First-principles data

compound; case; theory; remark; Δ_rH(298 K) [eV]
reaction of gaseous MoF₆ with 21/2 equivalents of gaseous SiH₂I₂ to give solid MoSi₂, 3/2 SiF₄(g), 7 SiHI₃(g) and 7 H₂(g); -; ωB97M(2) with measured sublimation enthalpies and rev-vdW-DF2's formation energy of the solid; the same calculation in ωB97M-V missed its lab check; -10.02
reaction Ru(cymene)(chd)(g) + 43/3 O3(g) → Ru(s) + 16 CO2(g) + 11 H2O(g); chd: 1,3-cyclohexadiene, cymene: p-cymene; ωB97M(2) with measured sublimation enthalpies; the same calculation in ωB97M-V missed its lab check; -118.51
reaction Co(iPr-dad)2(g) + 2 SiH3N(CH3)2(g) → CoSi2(s) + 2 CH3NCH2(g) + 2 CH3CCH(g) + 3 C2H4(g) + 4 HCN(g) + 8 H2(g); iPr-dad: 1,4-diisopropyl-1,4-diazabutadiene; ωB97M(2) with measured sublimation enthalpies and rev-vdW-DF2's formation energy of the solid; the same calculation in ωB97M-V missed its lab check; 12.49
reaction Rh(hfac)(CO)2(g) + 7/4 O3(g) → Rh(s) + 5/4 CF4(g) + 23/4 CO(g) + 7/4 O2(g) + HF(g); hfac: hexafluoroacetylacetonate; CCSD(T) with measured sublimation enthalpies; -; -5.00
reaction TiCpCl3(g) + 1/2 H2(g) + 7/2 SiH4(g) → TiSi2(s) + 3/2 SiCl2(g) + 5 CH4(g); -; ωB97M-V with measured sublimation enthalpies and rev-vdW-DF2's formation energy of the solid; this method missed its lab check; -3.77
reaction Cu(hfac)2(g) + Si2H6(g) → Cu(s) + 2 SiH3OC(CF3)(CHC(CF3)(O))(g); hfac: hexafluoroacetylacetonate; ωB97M-V with measured sublimation enthalpies; this method missed its lab check; -1.64
the reaction Mo(CH2CHCHCH2)3(g) + 3 H2(g) → Mo(s) + 6 C2H4(g); -; ωB97M(2) with measured sublimation enthalpies; the same calculation in ωB97M-V missed its lab check; -0.09
the reaction Co(tmeda)Cl2(g) + 2/3 BH3(g) → Co(s) + CH3N(CH3)CHCHN(CH3)CH3(g) + 2/3 BCl3(g) + 2 H2(g); tmeda: tetramethylethylenediamine; ωB97M-V with measured sublimation enthalpies; this method missed its lab check; 0.84
reaction Ni(iPr-dad)2(g) + AlH3(N(CH3)3)(g) → NiAl(s) + 2 iPr-dad(g) + N(CH3)3(g) + 3/2 H2(g); iPr-dad: 1,4-diisopropyl-1,4-diazabutadiene; ωB97M(2) with measured sublimation enthalpies and rev-vdW-DF2's formation energy of the solid; the same calculation in ωB97M-V missed its lab check; -0.59
reaction ScCp2Cl(g) + SiH3CH3(g) → ScSi(s) + 29/14 CpH(g) + 9/14 CH4(g) + HCl(g); -; ωB97M(2) with measured sublimation enthalpies and rev-vdW-DF2's formation energy of the solid; the same calculation in ωB97M-V missed its lab check; 2.78
tungsten film growth reaction WF₆(g) + 6 SiH(CH₃)₃(g) → W(s) + 6 SiF(CH₃)₃(g) + 3 H₂(g); -; ωB97M-V with measured sublimation enthalpies; this method missed its lab check; -6.99
reaction 5 Ti(CH3)2Cp2(g) + 6 SiH3Cl(g) → Ti5Si3(s) + 10 CpH(g) + 3 SiH2Cl2(g) + 5 C2H4(g) + 6 H2(g); -; CCSD(T) with measured sublimation enthalpies and rev-vdW-DF2's formation energy of the solid; -; 7.26